Simulation summary

compound	space group	case	method	result
La2CeO5	R-3m	temperature: 300	PBEsol	κL in the highest-conductivity direction (BTE, PBEsol, 300 K) 4.74 W/m·K; phonon thermal conductivity κph in the direction where it is lowest, from the Boltzmann equation with the PBEsol functional at 300 K 3.63 W/m·K; κL,max/κL,min at 300 K from the PBEsol phonon BTE 1.30; orientation-averaged κph at 300 K with all elements monoisotopic, from PBEsol Boltzmann transport 4.37 W/m·K; average phonon broadening relative to frequency (PBEsol, T = 300 K) 3.1 %; coherence fraction κC/κL at 300 K (PBEsol, BTE) 9 %
CaUO4	R-3m	temperature: 300	PBEsol	κL in the highest-conductivity direction (BTE, PBEsol, 300 K) 10.98 W/m·K; phonon thermal conductivity κph in the direction where it is lowest, from the Boltzmann equation with the PBEsol functional at 300 K 7.32 W/m·K; κL,max/κL,min at 300 K from the PBEsol phonon BTE 1.50; orientation-averaged κph at 300 K with all elements monoisotopic, from PBEsol Boltzmann transport 9.79 W/m·K; mean relative phonon linewidth at 300 K (BTE, PBEsol) 1.9 %; Λ50 (PBEsol phonon BTE, 300 K) 20.3 nm
anatase hafnium oxide	I4_1/amd	temperature: 300	PBEsol	κL in the highest-conductivity direction (BTE, PBEsol, 300 K) 17.39 W/m·K; smallest eigenvalue of the κ_lat tensor at T = 300 K (PBEsol) 7.19 W/m·K; ratio of highest to lowest directional phonon thermal conductivity at 300 K calculated with PBEsol 2.4; orientation-averaged κph at 300 K with all elements monoisotopic, from PBEsol Boltzmann transport 14.03 W/m·K; mean relative phonon linewidth at 300 K (BTE, PBEsol) 1.6 %; Λ50 (PBEsol phonon BTE, 300 K) 34.7 nm
Th2O2NF	R-3m	temperature: 300	PBEsol	κL in the highest-conductivity direction (BTE, PBEsol, 300 K) 10.91 W/m·K; phonon thermal conductivity κph in the direction where it is lowest, from the Boltzmann equation with the PBEsol functional at 300 K 4.86 W/m·K; κL,max/κL,min at 300 K from the PBEsol phonon BTE 2.24; orientation-averaged κph at 300 K with all elements monoisotopic, from PBEsol Boltzmann transport 8.90 W/m·K; mean relative phonon linewidth at 300 K (BTE, PBEsol) 1.7 %; coherence fraction κC/κL at 300 K (PBEsol, BTE) 4 %